Computed values

crystal & case & theory & remark & site fraction with stable q = +1 [%] & site fraction with stable q = -1 [%] \\
\hline
H_i in a-In-W-O (In:W = 5:1) & 18 sampled electron trap sites, EF at the CBM & HISS & a learned potential made the glass; not checked against measurements; single trapped electrons weren't searched, and may be lower in hybrids & 56 & 44 \\